Within r2SCAN shifted to the HSE06 gap, LiGe₃P₃ in Pmc2₁ is found to have a calculated onset above band gap of 0.49 eV, an onset of direct absorption at 10 per μm of 2.63 eV, a direct absorption at 589 nm of 2.2 per μm and an efficiency of an ideal solar cell 0.5 μm thick by direct absorption of 16.4 %.